Simulation summary

- Nb13Ti3 [Amm2]: r2SCAN volume per atom 17.9 Å^3/atom
- La3RuSn2 [Pnma]: r2SCAN volume per atom 30.2 Å^3/atom
- ZrTi2Zn [P4/mmm]: r2SCAN volume per atom 17.8 Å^3/atom
- ZnIrKH6 [P312]: r2SCAN volume per atom 11.9 Å^3/atom
- Zn4Pd4Sr3 [Immm]: r2SCAN volume per atom 22.1 Å^3/atom
- Ni5Co2Fe [Pbam]: r2SCAN volume per atom 10.8 Å^3/atom
- AgLaSi [P63mc]: r2SCAN volume per atom 23.7 Å^3/atom
- La2MgNi2 [Cmmm]: r2SCAN volume per atom 23.6 Å^3/atom
- Sc3Au2Al3 [P-62m]: r2SCAN volume per atom 19.3 Å^3/atom
- LaMgAg2Au4 [R-3m]: r2SCAN volume per atom 20.4 Å^3/atom
- Cs2CeBr4Cl2 [C2/m]: r2SCAN+rVV10 volume per atom 35.0 Å^3/atom
- C16H9F4IN4O [P-1]: r2SCAN+rVV10 volume per atom 10.9 Å^3/atom